Calculated properties

## tetragonal Ir2CoFe13 (P4/mmm)
DFT (PBEsol) results
cell volume per atom: 11.6 Å^3/atom

## palmierite-type V2Ba3O8
DFT (r2SCAN) results
remark: doubtful: it includes the strain energy of another functional's geometry
enthalpy of formation: -3.18 eV atom⁻¹